Task: estimate the Eliashberg theory (on r²SCAN's linear response, with PBEsol's spin-orbit correction) result for W₂MoTc [No. 225] (spin-orbit: if heavy).
Answer: clean-limit coherence length (r2SCAN, with any SOC correction) 48 nm, r2SCAN Fermi-surface spread of the superconducting gap Δk, including any spin-orbit correction 45 % and λep⟨(ħω)²⟩ in r²SCAN, including any correction for spin–orbit coupling 322 meV²